MACE-MPA-0 (machine-learned potential) run on LaCu3S3 [R-3, No. 148], selenium on the sulfur site, substitution level 1/12 finished: substitution energy = 0.25 eV
r²SCAN run on Ta3MoN4 [P2/m, No. 10], arsenic on the nitrogen site (next to 1 Mo and 5 Ta), substitution level 1/16 finished: substitution energy = 4.54 eV
r2SCAN+SOC run on AgHg2AlSe4 [I-42m, No. 121], zinc on the mercury site, substitution level 1/8 (remark: doubtful: it includes the strain energy of another functional's geometry) finished: substitution energy = -1.08 eV
PBEsol run on Mn2V3O8 [C2/m], Fe substituting for Mn, 1 in 4 (remark: doubtful) finished: substitution energy = 0.89 eV
PBEsol run on Ru2CoNiAl4 [P4/mmm], Pd substituting for Ru (site 1 of 2), 1 in 8 finished: substitution energy = -0.32 eV
HSE06 run on monoclinic LaVO4, tin on the vanadium site, substitution level 1/4 (remark: doubtful: two programs disagree under PBEsol) finished: substitution energy = 7.06 eV
r²SCAN run on Lu2Au2In [P4/mbm, No. 127], cadmium on the gold site, substitution level 1/12 finished: substitution energy = 1.32 eV
r²SCAN run on gamma-TaNO, germanium on the tantalum site (next to 3 N and 3 O), substitution level 1/12 finished: substitution energy = 6.35 eV
MACE-MPA-0 (machine-learned potential) run on Yb2Au2Pb [P4/mbm], Sn substituting for Pb, 1 in 6 finished: substitution energy = -0.18 eV
optB88-vdW run on TiRhCu4 [F-43m, No. 216], hafnium on the titanium site, substitution level 1/4 (remark: doubtful: it includes the strain energy of another functional's geometry) finished: substitution energy = -0.72 eV
HSE06 run on Ca6PdAu5 [C2/m], Zr substituting for Ca (next to 6 Au and 2 Pd), 1 in 18 (remark: doubtful: it includes the strain energy of another functional's geometry) finished: substitution energy = 0.35 eV
PBEsol run on ScRuPtSn [I-4m2, No. 119], antimony on the tin site, substitution level 1/8 finished: substitution energy = 0.30 eV
r²SCAN run on InGa4BP6 [P1, No. 1], cadmium on the gallium site (site 1 of 4), substitution level 1/8 finished: substitution energy = 1.32 eV
r2SCAN+SOC run on Mg2Ga5 [I4/mmm, No. 139], indium on the magnesium site, substitution level 1/12 (remark: doubtful: it includes the strain energy of another functional's geometry) finished: substitution energy = 1.01 eV
PBEsol run on HfTe5 [Cmcm, No. 63], tantalum on the hafnium site, substitution level 1/6 (remark: doubtful: it includes the strain energy of another functional's geometry) finished: substitution energy = 1.98 eV
HSE06 run on K2S2O5 [P21/m], H substituting for O (site 1 of 3), 1 in 20 finished: substitution energy = 3.46 eV
SevenNet-0 (machine-learned potential) run on CuZn2GaTe4 [I-42m, No. 121], arsenic on the tellurium site, substitution level 1/20 finished: substitution energy = 0.66 eV
r²SCAN run on ScCoTiSi2 [C2/m, No. 12], iron on the cobalt site, substitution level 1/6 finished: substitution energy = 0.60 eV
PBEsol run on In3B2As4Sb [P1, No. 1], germanium on the arsenic site (site 2 of 4), substitution level 1/16 finished: substitution energy = 0.83 eV
PBEsol run on CaTl2O4 [Cmcm, No. 63], cadmium on the calcium site, substitution level 1/6 finished: substitution energy = 4.34 eV
PBEsol+D3(BJ) run on Hg3Se2Cl2 [I213, No. 199], phosphorus on the selenium site, substitution level 1/8 (remark: doubtful: it includes the strain energy of another functional's geometry) finished: substitution energy = 2.07 eV
SCAN+rVV10 run on SiO2 [P6322], Re substituting for Si, 1 in 12 (remark: doubtful: it includes the strain energy of another functional's geometry) finished: substitution energy = 8.91 eV
PBEsol run on YZn6Ga2 [P4/mmm, No. 123], calcium on the yttrium site, substitution level 1/4 (remark: doubtful) finished: substitution energy = 0.45 eV
HSE06 run on MgB4 [Pnma], Be substituting for Mg, 1 in 8 finished: substitution energy = 1.62 eV